DFT results

| formula | case | method | remark | reactive adsorption energy from the gas (negative if exothermic) [eV] |
|---|---|---|---|---|
| MoO2Cl2 adsorbed on Si(100)-(2×1), with one NH2 and one H on each dimer, and every NH2 on the same side of the row | coverage 0.85 per nm², reacted: split into MoOCl2 (on N) and O (on Si), 1 Mo-O bond opened | ωB97M-V//r2SCAN+rVV10 | not checked against measurements; other products may be lower | -3.38 |
| C2H2 adsorbed on α-cristobalite SiO2(101) with 2.4 OSiMe3 and 2.4 OH per nm² | coverage 0.61 per nm², reacted: C3H5 (with CH3 from the surface, on Si) | r2SCAN+rVV10 | not checked against measurements; one of several forms of this termination; other products may be lower | -2.02 |
| tBuCOOH adsorbed on hydroxylated monoclinic HfO2(-111), with 2.3 terminal OH and 2.3 bridging OH per nm² | coverage 0.76 per nm², reacted: split into C5H9O2 (on Hf) and H (on O), 1 O-H bond opened | r2SCAN+rVV10 | not checked against measurements; other products may be lower | -2.67 |
| MeSO3H adsorbed on amorphous Al2O3 with 7.2 OH per nm² | coverage 0.90 per nm², reacted: split into CH3SO3 (on Al) and H (on O), 1 O-H bond opened | r2SCAN+rVV10 | not checked against measurements; one small patch, and a learned potential made the glass; the surface is metastable, as it has a lower form; other products may be lower | -2.24 |